DFT results

Mg2NiSbO6 (P21/m) / r²SCAN+U / single-crystal elastic constant C11 255 GPa / single-crystal elastic constant C12 90.1 GPa / single-crystal elastic constant C13 101 GPa / single-crystal elastic constant C22 299 GPa / single-crystal elastic constant C23 109 GPa / single-crystal elastic constant C33 343 GPa
YMnCoB2 (I-4m2) / r²SCAN / real dielectric function ε_1(633 nm) 1.6 / imaginary part of the dielectric constant at a wavelength of 633 nm 17
YNiZn4 (Pmma) / r²SCAN / ΔH_f -0.3 eV/atom
K2TiBr4F2 (C2/m) / r²SCAN+rVV10 shifted to the HSE06 gap / refractive index at 589 nm in a direction 51° from the a axis 1.79 / n at 589 nm along the indicatrix axis 39° from the crystallographic c axis 2.08 / refractive index at 589 nm for light polarized along b 2.18
FrMnAs (P4/nmm) / r²SCAN+rVV10 / highest spin moment in any atom-centred sphere 4.08 μB
CdTeO4 (P2/c) / r²SCAN / hole effective mass along the c axis 1.7 mₑ / hole effective mass along a* 2.2 mₑ / hole effective mass along [010] 3.2 mₑ
NaPb2AlF8 (P-1) / r²SCAN shifted to the HSE06 gap + SOC / direct absorption onset at α = 1 μm⁻¹ 5.80 eV / calculated blueshift of the absorption onset from the bandgap 0.11 eV / direct absorption onset at α = 10 μm⁻¹ 5.95 eV / direct absorption coefficient at 589 nm 0.00 per μm / ideal solar cell efficiency for a 0.5 μm thick absorber with direct absorption only 0.0 %
Ca4PtAu (C2/c) / r²SCAN / closest Ca–Pt contact distance 2.93 Å / closest Ca–Au contact distance 3.04 Å
Nb6InSn (Amm2) / r²SCAN / unscreened intraband plasma energy 2.99 eV / lowest bare plasma energy over all polarisations 2.35 eV / lowest plasmon frequency 19.48 eV / total solar absorptance of an opaque surface 41 % / daylight transmittance of a 10 nm film 20 % / energy width ΔE of the hyperbolic window 0.00 eV
MgGaCrS4 (Imma) / r²SCAN / principal EFG component V_zz at the Mg site -0.064 ×10²¹ V/m² / asymmetry parameter η of the Mg EFG tensor 0.15 / abs(C_Q) for Mg 0.307 MHz / highest zero-field quadrupole resonance frequency of the Mg nuclei 0.092 MHz / principal EFG component V_zz at the Ga site -1.01 ×10²¹ V/m² / asymmetry parameter η of the Ga EFG tensor 0.95
ZnSnF6 (Fm-3m) / r²SCAN / shear modulus 34.8 GPa / Young's modulus of elasticity 92.6 GPa / Poisson's coefficient ν 0.33 / density 3.94 g/cm³ / hydrostatic bulk modulus 91.7 GPa / universal anisotropy index A^U 2.8
Cs2FeSe2 (Ibam) / r²SCAN+rVV10 / mean-field ordering temperature 966 K / Curie–Weiss θ 966 K / magnon energy bandwidth 189 meV
Rb2Al2O(OH)6 (Aea2) / r²SCAN / conduction-band effective mass 0.47 mₑ
YZr2Cu4Ge4 (Immm) / r²SCAN / ΔH_f -0.6 eV/atom
Sr6AgSi2 (Immm) / r²SCAN / bulk resistivity times mean free path along the axis where the product is largest 94.7 ×10⁻¹⁶ Ω m² / spin polarization of the current -3 %
Hf2Zr4Ti (C2/m) / r²SCAN / single-crystal elastic constant C44 51.2 GPa / single-crystal elastic constant C55 34.7 GPa / single-crystal elastic constant C66 26.6 GPa / single-crystal elastic constant C15 -8.9 GPa / single-crystal elastic constant C25 -14.1 GPa / single-crystal elastic constant C35 20.2 GPa
Pt2NiAl (I4/mmm) / r²SCAN / mean atoms-in-molecules (AIM) basin volume for Pt 19.6 Å³ / mean atoms-in-molecules (AIM) basin volume for Ni 10.5 Å³ / mean atoms-in-molecules (AIM) basin volume for Al 4.9 Å³
Zn2NiAsO6 (C2/c) / r²SCAN+U / site-averaged Ni spin moment (incl. induced contributions) 1 μB
LaAsS (I4/mmm) / r²SCAN / single-crystal elastic constant C11 158 GPa / single-crystal elastic constant C12 58.2 GPa / single-crystal elastic constant C13 41.0 GPa / single-crystal elastic constant C33 139 GPa / single-crystal elastic constant C44 40.3 GPa / single-crystal elastic constant C66 71.1 GPa
Hf2MoO6 (P-1) / r²SCAN+U / N_v at 300 K 8.9e+19 cm^-3 / spacing between the uppermost valence band and the next one of like spin 0.41 eV / splitting between the highest spin-up and highest spin-down valence states 1.42 eV
BaNdFe2O5 (Pmma) / r²SCAN+U / B/G 2.25 / compressional wave velocity 5.80 km s⁻¹ / shear sound velocity 3.07 km s⁻¹ / mean sound velocity v_m 3.43 km s⁻¹ / T_D 428 K / κ_L,min 1.2 W/mK
Fe5Co6Zn (Immm) / r²SCAN / single-crystal elastic constant C11 387 GPa / single-crystal elastic constant C12 156 GPa / single-crystal elastic constant C13 81.8 GPa / single-crystal elastic constant C22 309 GPa / single-crystal elastic constant C23 157 GPa / single-crystal elastic constant C33 383 GPa
Sr3Mn4Ge4 (I-43m) / r²SCAN / DOS at the Fermi level 0.15 per eV per atom
K2TlCrBr6 (P21/c) / HSE06 / largest magnitude of the magnetisation integrated over one Cr-centred atomic sphere 2.95 μB
KYBeF6 (P21/m) / r²SCAN / ΔH_f -3.9 eV/atom
NiTcO5 (C2/c) / r²SCAN+U / m*_DOS (electrons) 6.0 mₑ / conduction-band effective DOS at 300 K 3.7e+20 cm^-3 / energy separation to the next conduction band of the same spin 0.51 eV / m_h 2.3 mₑ / hole DOS effective mass 5.1 mₑ / N_v at 300 K 2.9e+20 cm^-3
VW2Mo (Fm-3m) / r²SCAN / absorption cross section per unit volume of a small sphere in water from 400 to 700 nm 11 μm²/μm³ / absorption cross section per unit volume of a small sphere in water from 700 to 1350 nm 4.0 μm²/μm³
URh2Ge2 (I4/mmm) / r²SCAN / closest Rh–Ge contact distance 2.46 Å / closest U–Ge contact distance 3.19 Å
ScHf5Fe6 (Immm) / r²SCAN / imaginary part of the interband dielectric function at 3 eV 24 / imaginary part of the interband dielectric function at 5 eV 12
Na3MnSb2Se6 (C2/m) / r²SCAN / calculated E_gap 0.0 eV
Mg2InGa4 (P1) / r²SCAN / bulk resistivity times mean free path along the axis where the product is largest 26.1 ×10⁻¹⁶ Ω m²
RbMgScTe3 (P21/m) / r²SCAN+rVV10 / closest Mg–Te contact distance 2.71 Å / closest Sc–Te contact distance 2.86 Å / closest Rb–Te contact distance 3.61 Å